Computed values

## Se2O5 (#14), (001) facet, outermost layer O, subsurface O and Se, from the bulk band edges
hybrid DFT (HSE06) results
electron affinity: 4.3 eV

## ZnCu2SiTe2Se2 (#42), (100) facet, outermost layer a half-occupied layer of Cu, subsurface Se, from the bulk band edges
hybrid DFT (HSE06) results
electron affinity: 4.5 eV

## Cu2SrGeS4 (#154), (0001) facet, outermost layer a half-occupied layer of Sr, subsurface S, from the bulk band edges
hybrid DFT (HSE06) results
electron affinity: 1.9 eV

## RuMgO4 (#13), (001) facet, outermost layer a half-occupied layer of O, subsurface a half-occupied layer of O, O, MgRu, O, O, O and O, from the bulk band edges
DFT (r2SCAN) results
electron affinity: 6.1 eV

## MnMgSe2 (#115), (112) facet, outermost layer MnMgSe2, subsurface MnMgSe2, from the bulk band edges
r²SCAN+rVV10 results
electron affinity: 3.4 eV

## AlY3O6 (#36), (110) facet, outermost layer O, subsurface Y, O and Al, from the bulk band edges
hybrid DFT (HSE06) results
electron affinity: 0.1 eV

## KCN (#59), (100) facet, outermost layer KCN, subsurface KCN, from the bulk band edges
DFT (r2SCAN) results
electron affinity: 0.7 eV

## CrMgO4 (#12), (010) facet, outermost layer 2 O (out of 6 O), subsurface Mg, Cr, 4 O (out of 6 O) and Mg2Cr2O4, from the bulk band edges
DFT (r2SCAN) results
electron affinity: 4.8 eV

## NbMoO4 (Cmmm), (010) surface, ending in O over NbMoO2, from the bulk band edges
hybrid DFT (HSE06) results
electron affinity: 4.3 eV

## ordered Ba0.5Sr0.5ZnOSe (#156), (11-20) facet, outermost layer BaSrZn2O2Se2, subsurface BaSrZn2O2Se2, from the bulk band edges
DFT (r2SCAN) results
electron affinity: 1.9 eV

## ZnCa2AsN (#11), (100) facet, outermost layer CaN, subsurface Ca, from the bulk band edges
hybrid DFT (HSE06) results
electron affinity: 1.2 eV

## TlNa3Cs2O4 (#14), (001) facet, outermost layer Na, subsurface Na and O, from the bulk band edges
DFT (r2SCAN) results
electron affinity: 1.3 eV

## CuYBaS3 (#63), (130) facet, outermost layer Cu, subsurface Ba, from the bulk band edges
DFT (r2SCAN) results
electron affinity: 2.6 eV

## Ga2Sr3As4 (#15), (110) facet, outermost layer As, subsurface Ga, from the bulk band edges
hybrid DFT (HSE06) results
electron affinity: 2.4 eV

## Lu2Ba3O6 (#139), (103) facet, outermost layer Ba, subsurface 2 O, from the bulk band edges
hybrid DFT (HSE06) results
electron affinity: 0.0 eV

## HfBiSbO6 (#163), (10-10) facet, outermost layer Sb (out of HfSb), subsurface a half-occupied layer of O, a half-occupied layer of O, Hf (out of HfSb) and Bi2O4, from the bulk band edges
DFT (r2SCAN) results
electron affinity: 3.1 eV

## orthorhombic-I ZrO2 (Pbca), (001) surface, ending in O over O and Zr, from the bulk band edges
hybrid DFT (HSE06) results
electron affinity: 3.5 eV
measured: ZrO2 (phase not stated): electron affinity 2.5 eV

## C28H22CuN8O6 (#2), (010) facet, outermost layer a half-occupied layer of H, subsurface H, from the bulk band edges
hybrid DFT (HSE06) results
electron affinity: 2.5 eV

## Sm(IO3)3·2H2O (#2), (010) facet, outermost layer a half-occupied layer of O, subsurface a half-occupied layer of H, O, 2 H, a half-occupied layer of O and IO, from the bulk band edges
r²SCAN+rVV10 results
remark: 4f levels left out
electron affinity: 3.9 eV

## C14H18Cu2N2O14 (#2), (01-1) facet, outermost layer H (out of HO), subsurface HO, 2 H, 2 H, O (out of HO) and H, from the bulk band edges
r²SCAN+rVV10 results
electron affinity: 4.3 eV

## paraelectric Sn2P2S6, (011) facet, outermost layer SnS, subsurface 2 S, from the bulk band edges
DFT (r2SCAN) results
electron affinity: 4.0 eV

## Ba2P6O17 (#4), (001) facet, outermost layer a half-occupied layer of O, subsurface O, a half-occupied layer of P, O, O, a half-occupied layer of O and O, from the bulk band edges
hybrid DFT (HSE06) results
electron affinity: 2.1 eV

## Mg3Se2S (#9), (010) facet, outermost layer Mg2SeS, subsurface Mg2Se2, from the bulk band edges
r²SCAN+rVV10 results
electron affinity: 3.0 eV

## FeAg3F8 (#1), (010) facet, outermost layer F, subsurface AgF, from the bulk band edges
DFT (r2SCAN) results
electron affinity: 7.0 eV